Crystal  Symmetry  System  Theory  Remark  Result
Sr2NiGe  R3m  -  TM  -  density of states within about 0.2 eV of the Fermi level 0.883 states/eV per atom; mean Fermi velocity 2.510 10⁵ m/s
IrCo₂NiAl₄  R3̄m  -  r2SCAN  -  density of states within about 0.4 eV of the Fermi level 0.241 states/eV per atom; spin polarisation near the Fermi level 26.73 %; largest spin moment on one atom 0.886 μB
HfTa2N  P4/nmm  (100) surface, 4.9 Å film  HSE06  -  calculated band gap 0.0 eV
LiCaGaN₂  P2₁/c  As_N (site 2 of 2), 1 of 16 replaced  SOGGA  doubtful: it includes the strain energy of another functional's geometry  substitution energy 2.3 eV
Cs₂RbAsF₆  Fm3̄m  (110)-oriented surface, 6.6 Å thick  HISS+SOC  doubtful: it includes the strain energy of another functional's geometry  surface energy 0.1 J/m²
ScPtAl  Pnma  Sc_Pt (q = 0), vs. pure elements, 24 atoms/cell  LDA  doubtful: it includes the strain energy of another functional's geometry  defect formation energy 3.8 eV
Mg₂BN₂Br  C2/c  (010)-oriented surface, 9.9 Å thick  HSE12s  -  calculated smallest direct gap 3.516 eV
W₅Mo  P4/mmm  -  MACE-MPA-0 (machine-learned potential)  -  volume 16 Å³ per atom
ordered In₀.₁₂₅Ga₀.₅Al₀.₃₇₅N  Cm  V_Al (q = 0) (site 2 of 3), vs. pure elements, 32 atoms/cell  PBEsol  -  defect formation energy 9.2 eV
PtPdTe₃Se  P3m1  freestanding sheet, layer count 1  rVV10  doubtful  density of states within about 0.2 eV of the Fermi level 0.636 states/eV per atom
Zr4AuC2As  P-6m2  Mo substituting for Zr (site 2 of 2), 1 in 16  PET-OMAD-S (machine-learned potential)  -  substitution energy 1.3 eV
Mg₃Cd₂HgTe₆  Cm  Mg_Cd (q = 0) (site 2 of 2), vs. pure elements, 36 atoms/cell  LDA  doubtful: it includes the strain energy of another functional's geometry  defect formation energy -0.9 eV